Task: estimate the HSE result for V_C near the interface of SiO₂ on the 4H polytype of SiC, (11̄00) face (interface 1, 2.0 Å deep in SiC (4H polytype), site with Si coordination number 4) (remark: one site in one model; a metastable level; this method missed its lab check).
Answer: E_vert(0 → -1) − E_V in 4H-SiC 3.52 eV, reorganisation energy released in charge state -1 after vertical charge transition from 0 0.62 eV, E_vert(-1 → 0) − E_V in 4H-SiC 2.08 eV, reorganisation energy released in charge state 0 after vertical charge transition from -1 0.81 eV and offset ΔQ of the potential energy minima in the configuration coordinate diagram, 0/-1 3.3 amu^½ Å